Calculated properties

* SrMgZnGa2 (space group I-4m2), under an applied pressure of 4 GPa: WC density of electronic states g(E) within roughly 0.2 eV on either side of the Fermi level 0.411 states/eV per atom
* BaV2PdO8 (space group P-3), -2% isotropic strain within the (11-20) plane: r2SCAN meta-GGA unit-cell edge length a 5.087 Å, lattice parameter c 7.267 Å, mass density 4.753 g/cm³, avg. NN distance r_NN 1.820 Å, distance from vanadium to the closest atom in its first coordination shell 1.651 Å, distance from vanadium to the furthest atom in its first coordination sphere 1.736 Å
* ordered Ga0.5Al0.5Te0.125Se0.875 (space group P3m1), -2% uniaxial strain parallel to [11-20]: DD-RSH-CAM+SOC computed minimum vertical band gap 1.843 eV
* Zr3As4 (space group I-43d): r2SCAN meta-GGA volume per atom 19.4 Å^3/atom
* WPd3 (space group I4/mmm), +1% uniaxial strain along [110]: HSE06 hybrid DFT (remark: without LO-TO splitting) maximum zone-center phonon frequency (no LO-TO splitting) 236 cm-1
* Fe4Al3Ge (space group Im-3m): DFT (PBEsol) mass density 6.867 g/cm³, avg. NN distance r_NN 2.455 Å, unit-cell edge length a 5.670 Å, mean bond length at the Al site for 8-fold coordination 2.455 Å, mean bond length at the Ge site for 8-fold coordination 2.455 Å
* LaNiAgGa (space group R3m): SevenNet-0 (machine-learned potential) compression modulus 72 GPa
* CaCuAl (space group P4/nmm): AM05 volume per atom 20.1 Å^3/atom